{"formula": "LaMoN3", "sg": "Pmc21", "xc": "GGA-PBEsol", "remark": "doubtful: it relaxed to a cell whose proportions differ from the given one's by over 8%", "electron effective mass m* [m₀]": 0.40}
{"formula": "V3CrMo", "sg": "Cmcm", "xc": "vdW-DF-cx", "remark": "doubtful: it includes the strain energy of another functional's geometry", "energy of mixing ΔE_mix (reference states: V3Cr2 and V3Mo2, both in space group I4/mmm) [meV atom⁻¹]": 21.34}